{"compound": "MgTa4InC2", "space_group": "P-6m2", "method": "PET-OMat-S (machine-learned potential)", "C44 [GPa]": 79.02, "Poisson's ratio (Voigt–Reuss–Hill average)": 0.240, "longitudinal acoustic velocity (polycrystalline average) [km s⁻¹]": 4.713, "polycrystalline transverse sound velocity [km s⁻¹]": 2.756, "Debye temperature ΘD from the average sound velocity [K]": 361.7}
{"compound": "Pd₆Sc₂B", "space_group": "Fm3̄m", "method": "hybrid DFT (HSE06)", "remark": "without LO-TO splitting", "highest phonon wavenumber at q = 0 (without LO–TO splitting) [1/cm]": 550}